Computed values

Zn(N3)2 (space group P21/c)
functional: r2SCAN+rVV10
average atomic basin volume of zinc from Bader analysis: 10.8 Å³
average atomic basin volume of nitrogen from Bader analysis: 13.7 Å³

Ti5NbPt6 (space group Cmmm)
functional: r²SCAN
average atomic basin volume of titanium from Bader analysis: 9.8 Å³
average atomic basin volume of niobium from Bader analysis: 13.8 Å³
average atomic basin volume of platinum from Bader analysis: 20.5 Å³

NiVSbO6 (space group P-31c)
functional: r2SCAN+U
average atomic basin volume of nickel from Bader analysis: 9.4 Å³
average atomic basin volume of vanadium from Bader analysis: 6.1 Å³
average atomic basin volume of antimony from Bader analysis: 8.8 Å³
average atomic basin volume of oxygen from Bader analysis: 11.9 Å³

Fe2Rh3Cu (space group P-3m1)
functional: r²SCAN
average atomic basin volume of iron from Bader analysis: 10.1 Å³
average atomic basin volume of rhodium from Bader analysis: 16.0 Å³
average atomic basin volume of copper from Bader analysis: 10.7 Å³

Ba2YO3F (space group P4/nmm)
functional: r²SCAN
average atomic basin volume of barium from Bader analysis: 25.8 Å³
average atomic basin volume of yttrium from Bader analysis: 12.0 Å³
average atomic basin volume of oxygen from Bader analysis: 16.3 Å³
average atomic basin volume of fluorine from Bader analysis: 17.7 Å³

Ba6Au2Zn (space group Fmmm)
functional: r2SCAN+rVV10
average atomic basin volume of barium from Bader analysis: 40.5 Å³
average atomic basin volume of gold from Bader analysis: 43.0 Å³
average atomic basin volume of zinc from Bader analysis: 40.7 Å³

La2ScPd3Al4 (space group P-4m2)
functional: r²SCAN
average atomic basin volume of lanthanum from Bader analysis: 22.9 Å³
average atomic basin volume of scandium from Bader analysis: 13.3 Å³
average atomic basin volume of palladium from Bader analysis: 30.5 Å³
average atomic basin volume of aluminum from Bader analysis: 14.8 Å³

WCo2B4 (space group Immm)
functional: r²SCAN
average atomic basin volume of tungsten from Bader analysis: 11.1 Å³
average atomic basin volume of cobalt from Bader analysis: 9.0 Å³
average atomic basin volume of boron from Bader analysis: 6.9 Å³

Y4AgAl (space group P4/mmm)
functional: r²SCAN
average atomic basin volume of yttrium from Bader analysis: 22.7 Å³
average atomic basin volume of silver from Bader analysis: 33.0 Å³
average atomic basin volume of aluminum from Bader analysis: 34.2 Å³

Ti4Rh5Cu (space group P4/mmm)
functional: r²SCAN
average atomic basin volume of titanium from Bader analysis: 9.3 Å³
average atomic basin volume of rhodium from Bader analysis: 18.9 Å³
average atomic basin volume of copper from Bader analysis: 11.6 Å³

BaNbO(IO3)5 (space group Cc)
functional: r²SCAN
average atomic basin volume of barium from Bader analysis: 24.4 Å³
average atomic basin volume of niobium from Bader analysis: 9.6 Å³
average atomic basin volume of iodine from Bader analysis: 16.7 Å³
average atomic basin volume of oxygen from Bader analysis: 15.4 Å³

GaI2 (space group R3c)
functional: r2SCAN+rVV10
average atomic basin volume of gallium from Bader analysis: 19.8 Å³
average atomic basin volume of iodine from Bader analysis: 47.3 Å³

Ti4O (space group Pmmm)
functional: r²SCAN
average atomic basin volume of titanium from Bader analysis: 15.2 Å³
average atomic basin volume of oxygen from Bader analysis: 9.8 Å³

Mg2Ir2Si (space group C2/c)
functional: r²SCAN
average atomic basin volume of magnesium from Bader analysis: 6.2 Å³
average atomic basin volume of iridium from Bader analysis: 31.2 Å³
average atomic basin volume of silicon from Bader analysis: 11.0 Å³

LaPd2Au (space group P4/mmm)
functional: r²SCAN
average atomic basin volume of lanthanum from Bader analysis: 18.4 Å³
average atomic basin volume of palladium from Bader analysis: 19.0 Å³
average atomic basin volume of gold from Bader analysis: 21.9 Å³

La2Pt2Te (space group I4/mmm)
functional: r2SCAN+rVV10
average atomic basin volume of lanthanum from Bader analysis: 22.1 Å³
average atomic basin volume of platinum from Bader analysis: 23.9 Å³
average atomic basin volume of tellurium from Bader analysis: 39.7 Å³

Pd4Au5Bi (space group C2/m)
functional: r²SCAN
average atomic basin volume of palladium from Bader analysis: 15.7 Å³
average atomic basin volume of gold from Bader analysis: 19.9 Å³
average atomic basin volume of bismuth from Bader analysis: 20.3 Å³

Cs2MnGeCl6 (space group Fm-3m)
functional: r2SCAN+U+rVV10
average atomic basin volume of cesium from Bader analysis: 35.8 Å³
average atomic basin volume of manganese from Bader analysis: 11.2 Å³
average atomic basin volume of germanium from Bader analysis: 15.7 Å³
average atomic basin volume of chlorine from Bader analysis: 29.6 Å³

Na2Co(H2P2O7)2·4H2O (space group P21/m)
functional: r2SCAN+U+rVV10
average atomic basin volume of sodium from Bader analysis: 8.6 Å³
average atomic basin volume of cobalt from Bader analysis: 9.2 Å³
average atomic basin volume of hydrogen from Bader analysis: 1.7 Å³
average atomic basin volume of phosphorus from Bader analysis: 2.9 Å³
average atomic basin volume of oxygen from Bader analysis: 17.1 Å³

CuAu5Al (space group Cmcm)
functional: r²SCAN
average atomic basin volume of copper from Bader analysis: 12.4 Å³
average atomic basin volume of gold from Bader analysis: 19.9 Å³
average atomic basin volume of aluminum from Bader analysis: 6.3 Å³

Ti2NbN (space group R-3m)
functional: r²SCAN
average atomic basin volume of titanium from Bader analysis: 10.5 Å³
average atomic basin volume of niobium from Bader analysis: 23.4 Å³
average atomic basin volume of nitrogen from Bader analysis: 11.0 Å³

Ta5Nb4V (space group P4/mmm)
functional: r²SCAN
average atomic basin volume of tantalum from Bader analysis: 19.0 Å³
average atomic basin volume of niobium from Bader analysis: 17.2 Å³
average atomic basin volume of vanadium from Bader analysis: 13.3 Å³

FeRu4Ga3 (space group P4/mmm)
functional: r²SCAN
average atomic basin volume of iron from Bader analysis: 10.0 Å³
average atomic basin volume of ruthenium from Bader analysis: 16.1 Å³
average atomic basin volume of gallium from Bader analysis: 10.8 Å³

Ce3N2Te2 (space group C2/m)
functional: r²SCAN
average atomic basin volume of cerium from Bader analysis: 20.3 Å³
average atomic basin volume of nitrogen from Bader analysis: 15.5 Å³
average atomic basin volume of tellurium from Bader analysis: 40.9 Å³